## SrPbZr3O8 (space group Cm, no. 8)
DFT-PBEsol results
bulk modulus B_0: 105 GPa

## Sc2Se2Te (space group Immm, no. 71)
DFT-r2SCAN results
bulk modulus B_0: 47 GPa

## Sr2Cu2Zn (space group C2/m, no. 12)
DFT-PBEsol results
bulk modulus B_0: 34 GPa

## Bi5SbS3Te6 (space group Cm, no. 8)
PET-OMAD-S+D3(BJ) (machine-learned potential) results
bulk modulus B_0: 42 GPa